{"formula": "orthorhombic ordered Ge0.5Sn0.5O2", "sg": "Cmmm, no. 65", "case": "neutral vacant germanium site, supercell of 24 atoms", "xc": "DFT-PBEsol", "calculated widest DOS gap near the Fermi level E_F [eV]": 1.437, "calculated E_LUMO − E_HOMO [eV]": 0.000}
{"formula": "trigonal WMo3S7Te", "sg": "P3m1, no. 156", "case": "neutral interstitial hydrogen atom, supercell of 36 atoms", "xc": "PBE+D3(BJ)", "calculated widest DOS gap near the Fermi level E_F [eV]": 0.233, "calculated E_LUMO − E_HOMO [eV]": 0.000}
{"formula": "Zn2SiO4-II", "case": "neutral interstitial lithium atom, supercell of 28 atoms", "experiment": "undoped Zn2SiO4 (willemite, R-3): band gap = 5.4 eV", "xc": "HSEsol", "calculated widest DOS gap near the Fermi level E_F [eV]": 4.105, "calculated E_LUMO − E_HOMO [eV]": 0.000}
{"formula": "monoclinic In5AlP6", "sg": "Pm, no. 6", "case": "neutral aluminum-on-indium antisite defect (site 1 of 5), supercell of 24 atoms", "xc": "DFT-PBE", "calculated widest DOS gap near the Fermi level E_F [eV]": 0.813, "calculated E_LUMO − E_HOMO [eV]": 0.813}
{"formula": "MoWTe4", "sg": "C2/m", "xc": "DFT-PBEsol", "calculated widest DOS gap near the Fermi level E_F [eV]": 0.766, "calculated E_LUMO − E_HOMO [eV]": 0.766}
{"formula": "trigonal MgCd2SeTe2", "sg": "P3m1, no. 156", "case": "neutral vacant tellurium site (next to 4 Cd), supercell of 24 atoms", "xc": "HSE06@PBE", "calculated widest DOS gap near the Fermi level E_F [eV]": 1.691, "calculated E_LUMO − E_HOMO [eV]": 1.691}
{"formula": "Sn2GeSiO8", "sg": "P2", "xc": "r2SCAN+D3(BJ)-ATM", "calculated widest DOS gap near the Fermi level E_F [eV]": 2.969, "calculated E_LUMO − E_HOMO [eV]": 2.969}
{"formula": "monoclinic Li3GaAl2O6", "sg": "C2/m, no. 12", "case": "neutral vacant lithium site (site 1 of 2), supercell of 36 atoms", "xc": "DFT-PBEsol", "calculated widest DOS gap near the Fermi level E_F [eV]": 5.079, "calculated E_LUMO − E_HOMO [eV]": 0.000}
{"formula": "Cd2SeTe", "sg": "P3m1", "case": "neutral Se-on-Cd antisite (next to 1 Se and 3 Te), 36-atom cell", "xc": "LAK", "calculated widest DOS gap near the Fermi level E_F [eV]": 0.773, "calculated E_LUMO − E_HOMO [eV]": 0.773}
{"formula": "rhombohedral ordered MgTe0.25Se0.75", "sg": "R3m, no. 160", "case": "(0001) biaxial strain ε_∥ = -3%, ordered-cell indexing", "xc": "DFT-r2SCAN", "calculated widest DOS gap near the Fermi level E_F [eV]": 1.937, "calculated E_LUMO − E_HOMO [eV]": 1.937}
{"formula": "In2Ga2AlP5", "sg": "Cm", "xc": "SCAN", "calculated widest DOS gap near the Fermi level E_F [eV]": 1.312, "calculated E_LUMO − E_HOMO [eV]": 1.312}
{"formula": "monoclinic ordered Ge1.5Si1.5N4", "sg": "Pm, no. 6", "xc": "HSE06@PBE", "calculated widest DOS gap near the Fermi level E_F [eV]": 4.466, "calculated E_LUMO − E_HOMO [eV]": 4.466}